- RbCoNbSe3 (P2_1/m): r2SCAN Rb 4p orbital occupancy per atom 6.0, occupied Rb 4p band centre relative to the VBM -12.05 eV, Co 3d orbital occupancy per atom 7.7, occupied Co 3d band centre relative to the VBM -2.24 eV, Nb 4d orbital occupancy per atom 4.0, occupied Nb 4d band centre relative to the VBM -3.16 eV
- Zr4Zn (I4/m): r2SCAN magnetic moment 0.09 Bohr magnetons per atom
- Ti2VS4 (C2/m): r2SCAN stiffness coefficient c44 72.3 GPa, stiffness coefficient c55 64.7 GPa, stiffness coefficient c66 62.0 GPa, stiffness coefficient c15 -12.5 GPa, stiffness coefficient c25 5.1 GPa, stiffness coefficient c35 15.6 GPa
- Ca2Mn2Ge2N (C2/m): r2SCAN intraband plasma frequency 2.20 eV, square root of the mean-square Fermi velocity 3.70 ×10⁵ m/s, ρλ 39.6 ×10⁻¹⁶ Ω m², minimum unscreened plasma frequency 1.34 eV, highest plasma frequency ωp in any direction 3.29 eV, ρλ product along the best axis 19.9 ×10⁻¹⁶ Ω m²
- K2NaFeO3 (Cmme): r2SCAN antiferromagnetic ordering temperature 140 K, magnetic transition temperature from mean-field theory (MFT) 821 K, Weiss constant θ -816 K, energy span of the magnon dispersion 90 meV, maximum spin wave speed c_max 42 km s⁻¹, slowest spin-wave velocity vsw 8.5 km s⁻¹
- La4SbNSe2 (Cmcm): r2SCAN+rVV10 La 5d orbital occupancy per atom 1.8, lanthanum 5d band centre (filled states only, Fermi level at zero) -2.82 eV, La 4f orbital occupancy per atom 0.2, lanthanum 4f band centre (filled states only, Fermi level at zero) -2.46 eV, Sb 5s orbital occupancy per atom 1.5, antimony 5s band centre (filled states only, Fermi level at zero) -9.06 eV
- ZrTi2CuN (P4/mmm): r2SCAN ΔHf -0.85 eV atom⁻¹
- VCrMnGa (F-43m): r2SCAN (remark: metallic, and in good metals electrons carry most of the heat) bulk/shear modulus ratio 1.27, P-wave velocity VP 6.09 km s⁻¹, transverse sound velocity 3.78 km s⁻¹, average sound speed v_avg 4.16 km s⁻¹, Debye temperature 527 K, minimum lattice thermal conductivity 1.4 W m-1 K-1
- Na5Al(PO4)2F2 (P-3): r2SCAN convex hull distance ΔE_hull 0.0 meV per atom, E_coh 4.95 eV atom⁻¹, ρ_calc 2.97 g cm⁻³
- RbZnIF2 (Cmcm): r2SCAN+rVV10 F 2p orbital occupancy per atom 5.8, occupied F 2p band centre relative to the VBM -4.04 eV
- Ca2SF2 (P-3m1): r2SCAN NN Ca–F separation 2.34 Å, NN Ca–S separation 2.82 Å
- BaAuScSe3 (P2_1/m): r2SCAN+rVV10 dE_g/dP 3.6 meV/GPa, theoretical slope of Eg versus the natural logarithm of volume -0.18 eV, theoretical derivative of the smallest direct gap with respect to ln V -0.18 eV, bulk modulus of elasticity 50.6 GPa